vdW-DF3-opt1 run on InY2La (I-4m2, #119), neutral La vacancy, supercell size: 36 atoms finished: electronic density of states near the Fermi level (within about 0.4 eV) = 1.249 states/eV per atom
PBEsol run on AlV3 (Pm-3n, #223), Nb substituting for Al, 12.5% Nb substitution finished: electronic density of states near the Fermi level (within about 0.4 eV) = 1.355 states/eV per atom
LDA run on Al5GaIn2As8 (Pm, #6), Zn substituting for Al (site 5 of 5), 1 of 10 replaced (remark: doubtful: it includes the strain energy of another functional's geometry) finished: ΔE_sub = 1.44 eV
HSE12s run on Rb3O4F(110) surface (I4/mmm, #139), 11.4 Å thin film (remark: doubtful: it includes the strain energy of another functional's geometry) finished: surface energy per unit area = -0.16 J/m²